{"compound": "Sr2ZnAsP", "space_group": "Cmc21, #36", "method": "DFT-HSE06", "electronic part of the relative permittivity (εel)": 8.26, "refractive index": 2.87, "birefringence Δn": 0.070, "normal-incidence reflectance below the band gap": 0.234, "electronic part of the polarisability (αel) [Å³ per formula unit]": 21.8}
{"compound": "YSc3(BO3)4", "space_group": "P-1, #2", "method": "DFT-r2SCAN", "ε(0)": 13.8}
{"compound": "GeAsSe", "space_group": "C2/m", "method": "r2SCAN and r2SCAN+rVV10", "electronic part of the relative permittivity (εel)": 10.6, "ionic dielectric constant": 1.57, "refractive index": 3.25, "birefringence Δn": 0.753, "normal-incidence reflectance below the band gap": 0.280, "electronic part of the polarisability (αel) [Å³ per formula unit]": 13.6}
{"compound": "Ti6C3N2", "space_group": "C2/m, #12", "method": "DFT-r2SCAN", "u_rms(N) along a at 298 K [Å]": 0.059, "r.m.s. amplitude of vibration of nitrogen parallel to the b axis at 298 K [Å]": 0.059, "square root of the c-axis mean-square displacement (MSD) of N at 298 K [Å]": 0.055}